First-principles data

Task: estimate the r²SCAN result for Cu substituting for Mo at the coincidence interface of tetragonal MoSi2(110) with bcc Ta(110) (one solute atom per 1.06 nm², matched at 3:7 surface cells, rotated by 24.7°, Ta strained by 1.4% and -3.1%) (remark: not checked against measurements; an idealized interface, with no sites tried inside the Ta; the conductor would break within itself first).
Answer: ΔE_seg^FS from substitutional bulk MoSi2 sites, solute on the Ta fracture surface (negative = bound) -1.89 eV

Task: estimate the r²SCAN result for Mg in place of Mo at the MoSi2(110) (tetragonal) / TiN(111) (Ti-terminated) coincidence interface (1 solute per 0.71 nm², 4:9 surface unit cell match, twist angle 0.1°, TiN strain 0.9% and 0.6%) (remark: not checked against measurements; an idealized interface, with no sites tried inside the TiN; the conductor would break within itself first).
Answer: free-surface segregation energy from a substitutional site in bulk MoSi2 (negative if bound), solute on the MoSi2 fracture surface -3.05 eV

Task: estimate the r²SCAN result for B_Si at the coincidence interface of tetragonal MoSi2(110) with elemental Ti(0001) (area per solute 0.71 nm², surface cell ratio 4:9, relative rotation 0.1°, residual Ti strain 2.8% / 2.5%) (remark: not checked against measurements; an idealized interface, with no sites tried inside the Ti; a lower structure may exist; a lower, rearranged form isn't counted; the conductor would break within itself first).
Answer: free-surface segregation energy from a substitutional site in bulk MoSi2 (negative if bound), solute on the MoSi2 fracture surface -0.34 eV

Q: What does r²SCAN give for B_Si at the coincidence interface of tetragonal MoSi2(110) with elemental Ru(0001) (area per solute 1.24 nm², surface cell ratio 7:19, relative rotation 4.2°, residual Ru strain 1.6% / 1.3%) (remark: not checked against measurements; an idealized interface, with no sites tried inside the Ru; the conductor would break within itself first)?
A: The free-surface segregation energy from a substitutional site in bulk MoSi2 (negative if bound), solute on the MoSi2 fracture surface is -0.44 eV.

Task: estimate the r²SCAN result for Mn substituting for Si at the coincidence interface of tetragonal MoSi2(110) with O-terminated α-quartz SiO2(0001) (1 solute per 1.59 nm², 9:7 surface unit cell match, twist angle 19°, SiO2 strain 4.4% and 4%) (remark: not checked against measurements; an idealized interface, with no sites tried inside the SiO2; the partner has distorted; the fracture surfaces are metastable; a lower, rearranged form isn't counted; the conductor would break within itself first; the bare oxygen-rich face may have a lower form).
Answer: free-surface segregation energy from a substitutional site in bulk MoSi2 (negative if bound), solute on the MoSi2 fracture surface -1.53 eV